Computed values

compound; system; method; remark; initial-state contribution to the In 1s binding energy shift from the average over In atoms in the defect-free film [eV]
amorphous InGaZnO4 generated with a cooling rate of 270 K/ps; "In atom (neighbours O at 2.13, 2.13, 2.14, 2.16, 2.30 and 2.42 Å; nearest metal Zn at 3.01 Å), defect-free quenched configuration #4"; r2SCAN meta-GGA; "not checked against measurements; a learned potential made the glass"; 0.04